formula & symmetry & functional & result \\
\hline
Ga2RhHf2 & C2/m & DFT (r2SCAN) & nearest neighbours (Rh–Ga) 2.46 Å; nearest neighbours (Hf–Rh) 2.78 Å; nearest neighbours (Hf–Ga) 2.79 Å \\
Co4Ho3Ge13 & Pm-3n & DFT (r2SCAN) & nearest neighbours (Co–Ge) 2.38 Å; nearest neighbours (Ge–Ge) 2.67 Å; nearest neighbours (Ho–Ge) 3.05 Å \\
Zr6Ge2Si & P-62m & DFT (r2SCAN) & nearest neighbours (Zr–Si) 2.67 Å; nearest neighbours (Zr–Ge) 2.82 Å \\
Np3CdRb4O12 & Im-3m & r²SCAN+U & nearest neighbours (Np–O) 1.94 Å; nearest neighbours (Cd–O) 2.36 Å; nearest neighbours (Rb–O) 3.04 Å \\
RhInSr3O6 & R-3c & DFT (r2SCAN) & nearest neighbours (Rh–O) 2.06 Å; nearest neighbours (In–O) 2.22 Å; nearest neighbours (Sr–O) 2.51 Å \\
Tm6BaGe7O24 & P21/m & DFT (r2SCAN) & nearest neighbours (Ge–O) 1.73 Å; nearest neighbours (Tm–O) 2.16 Å; nearest neighbours (Ba–O) 2.66 Å \\
Mn6La2SrGe6 & I4/mmm & DFT (r2SCAN) & nearest neighbours (Mn–Ge) 2.55 Å; nearest neighbours (La–Ge) 3.27 Å; nearest neighbours (Sr–Ge) 3.32 Å \\
PdZr2Sb3 & P-4m2 & DFT (r2SCAN) & nearest neighbours (Pd–Sb) 2.79 Å; nearest neighbours (Zr–Sb) 2.97 Å \\
CaTl3K3I8 & R-3m & r²SCAN+rVV10 & nearest neighbours (Ca–I) 3.16 Å; nearest neighbours (K–I) 3.46 Å; nearest neighbours (Tl–I) 3.48 Å \\
Ta2SiH & I4/mcm & DFT (r2SCAN) & nearest neighbours (Ta–H) 1.96 Å; nearest neighbours (Si–Si) 2.60 Å \\
Ga4AuNi5 & P4/mmm & DFT (r2SCAN) & nearest neighbours (Ni–Ga) 2.43 Å; nearest neighbours (Ni–Au) 2.70 Å \\
AlBeNa3Si2O8 & P21212 & DFT (r2SCAN) & nearest neighbours (Si–O) 1.61 Å; nearest neighbours (Be–O) 1.62 Å; nearest neighbours (Al–O) 1.75 Å; nearest neighbours (Na–O) 2.28 Å \\